Q: What does GGA-PBEsol give for Zn3Hg2Se3Te2(11-20) in R3m, #160 (t_film = 4.2 Å)?
A: The EA is 3.7 eV.

Task: estimate the r2SCAN meta-GGA result for PtGeSb(010) in P2_1/c, #14 (t_film = 6.4 Å).
Answer: EA 4.5 eV

Task: estimate the HSE06 hybrid DFT result for the (11-20) surface of CdHgTe2 in P3m1 (4.6 Å film).
Answer: EA 3.2 eV

Q: What does HISS+SOC give for the (110) surface of CdSnSb2 in I-42d (13.8 Å film)?
A: The EA is 4.3 eV.

Q: What does DFT-LDA give for a thin (110)-oriented layer of Na2KSb (around 8 Å in thickness)?
A: The EA is 3.4 eV.

Task: estimate the r2SCAN meta-GGA result for AlInSbAs(11-20) in P3m1, #156 (t_film = 4.3 Å).
Answer: EA 3.6 eV

Q: What does HSEsol give for the (010) surface of CaH2PbO2Br2 in Cm (5.8 Å film)?
A: The EA is 2.9 eV.

Task: estimate the DFT-LDA result for GaIn4As2Sb3(100) in Imm2, #44 (t_film = 8.9 Å).
Answer: EA 4.2 eV

Task: estimate the TASK result for a two-dimensional crystal of Mo3W2Se10.
Answer: EA 3.7 eV

Q: What does r2SCAN meta-GGA give for SnLa2BaO6(001) in P2_1/c, #14 (t_film = 4.4 Å)?
A: The EA is 1.1 eV.

Q: What does r²SCAN+D4 give for the (11-20) surface of InSiO3 in P-31m (4.8 Å film)?
A: The EA is 4.5 eV.

Q: What does r2SCAN meta-GGA give for Sn2Pb3S4Se(110) in I4mm, #107 (t_film = 11.7 Å)?
A: The EA is 3.1 eV.

Task: estimate the DFT-LDA result for In2CuAsSe2(100) in I-4m2, #119 (t_film = 8.4 Å).
Answer: EA 4.7 eV

Q: What does optB86b-vdW give for a sheet of SnGeS3 in P21/c (2 layers)?
A: The EA is 4.0 eV.

Task: estimate the r²SCAN+D3(BJ) result for a two-dimensional crystal of SnTiSe4 in P2/c, #13 (2 monolayers).
Answer: EA 5.6 eV

Q: What does HISS+SOC give for SnZrO4(100) in I-4m2, #119 (t_film = 4.0 Å)?
A: The EA is 4.1 eV.